DFT results

RuCo2Ag (11-20) surface (P3m1, no. 156), 5.3 Å film; r2SCAN+rVV10 (remark: doubtful: it includes the strain energy of another functional's geometry); surface formation energy: 2.17 J m⁻²
Mg2Ge3O8 (P63mc, no. 186); PBEsol+U; calculated widest DOS gap near the Fermi level EF: 2.861 eV; calculated gap between the highest occupied and lowest unoccupied levels: 2.861 eV
Ba2Ca2SbBiS (I4mm); mBEEF (remark: doubtful); hole effective mass mh* harmonically averaged over directions: 0.293 m_e
LuTlS2 (R-3m), (11-20) surface, 7.7 Å film; HSE06; calculated direct band gap: 2.819 eV
Ta3Mo (100) surface (C2/m, no. 12), 4.6 Å film; N12 (remark: doubtful); density of states within about 0.2 eV of the Fermi energy: 1.442 states/eV per atom
M-type GdTaO4 (C2/c), (010) surface, 16.5 Å film; HSE12; net magnetic moment μ: 1.17 Bohr magnetons per atom
W7Cr6 (10-11) surface (R-3m, no. 166), 4.1 Å film; r²SCAN; calculated VBM–CBM gap: 0.00 eV
Cs2RbNbOF5 (I4mm, no. 107); HSE06 (remark: doubtful: it includes the strain energy of another functional's geometry); formation energy per atom: -2.85 eV atom⁻¹
Fe3W (Pm-3m, no. 221); HSE06; calculated VBM–CBM gap: 0.00 eV
Ti2Cr (I4/mmm), (101) surface, 5.8 Å film; LDA; density of states within about 0.2 eV of the Fermi energy: 1.479 states/eV per atom
Ta2W3CrN6 (C2/m, no. 12); PBEsol; formation energy per atom: -0.70 eV atom⁻¹
Ga2GeSe (I-42d), (110) surface, 4.0 Å film; vdW-DF-cx; conduction band minimum below the vacuum level: 3.59 eV
Hg2TeBr3 (P21/c), neutral Te vacancy, 24-atom cell, from the pure elements; N12 (remark: doubtful: it includes the strain energy of another functional's geometry); ΔEf: 0.95 eV
Mg4Pd5Bi4 (R3m, no. 160), In_Mg center (13-fold site), 25% In; HSE06; density of states within about 0.4 eV of the Fermi energy: 0.279 states/eV per atom
YIr2P2, (100) film, about 8 Å thick (on the ordered crystal's own axes), with Pt for the outermost Ir; LDA; density of states within about 0.2 eV of the Fermi energy: 0.602 states/eV per atom
Nb5Te (010) surface (Cmmm, no. 65), 20.6 Å film; optB86b-vdW; density of states within about 0.2 eV of the Fermi energy: 0.916 states/eV per atom
Ti2AlC (R-3m, no. 166), neutral Ti_Al center, 28-atom cell; r2SCAN+D3(BJ)-ATM; density of states within about 0.4 eV of the Fermi energy: 0.560 states/eV per atom
Al6NP4As (Pm, no. 6); HSE06; calculated widest DOS gap near the Fermi level EF: 0.921 eV; calculated gap between the highest occupied and lowest unoccupied levels: 0.921 eV
ordered In0.75Al0.25P0.5Sb0.5 (Cmm2, no. 35); TASK; calculated widest DOS gap near the Fermi level EF: 1.007 eV; calculated gap between the highest occupied and lowest unoccupied levels: 1.007 eV
B2 VRu (Pm-3m), Y substituting for V, 1 in 16; PBEsol+DMFT; largest persistent d-electron local moment in the paramagnet: 0.522 μ_B; max. d-shell μ_inst: 1.925 μ_B
Ca3Zn (Pnma), (010) surface, 5.0 Å film; r2SCAN+rVV10; density of states within about 0.2 eV of the Fermi energy: 1.002 states/eV per atom
Rh2ZnSn4 (R-3m), Ag substituting for Zn, 1 in 4; TM; density of states within about 0.4 eV of the Fermi energy: 0.420 states/eV per atom
ordered Ba0.5Ca0.5ZnGe (P-3m1, no. 164); PET-OMAD-S (machine-learned potential); average volume per atom: 23.5 Å3/atom
BaIrIn2 (R3m, no. 160); LDA; density of states within about 0.2 eV of the Fermi energy: 0.589 states/eV per atom; ⟨vF⟩: 4.118 10⁵ m/s